compound, symmetry, method, states at the Fermi level [per eV per atom]
Zr5ZnSb9, P4/n, r²SCAN, 0.30
TaRh2Pd, P4/mmm, r²SCAN, 0.80
tetragonal Sr2Rh3PdAs4, P-4m2, r²SCAN, 0.57
orthorhombic Sr2Ni3Ge5, Ibam, r²SCAN, 0.36